{"compound": "ScTa4Fe5", "space_group": "P4/mmm", "system": "(110) surface, 4.3 Å film", "method": "DFT-HSE06", "calculated band gap E_g [eV]": 0.0}
{"compound": "Sr3Al2Ge2", "space_group": "Immm", "system": "(010) surface, 9.6 Å film", "method": "r2SCAN+rVV10", "calculated band gap E_g [eV]": 0.0}
{"compound": "YIrBi", "space_group": "P-62m", "method": "DFT-HSE06", "calculated band gap E_g [eV]": 0.0}
{"compound": "Cs2CdTiO4", "space_group": "I-4", "method": "BEEF-vdW", "calculated band gap E_g [eV]": 3.3}
{"compound": "Ti5MnRh4", "space_group": "P4/mmm", "system": "(110) surface, 4.2 Å film", "method": "DFT-HSE06", "calculated band gap E_g [eV]": 0.0}
{"compound": "RuCo2CuAl4", "space_group": "I4/mmm", "system": "(100) surface, 9.8 Å film", "method": "HSE03", "calculated band gap E_g [eV]": 0.0}
{"compound": "Co2Sb3", "space_group": "R-3c", "system": "(10-11) surface, 10.5 Å film", "method": "HISS", "calculated band gap E_g [eV]": 0.0}
{"compound": "MgHgPbSiP4", "space_group": "I-4", "method": "DFT (LDA)", "calculated band gap E_g [eV]": 0.7}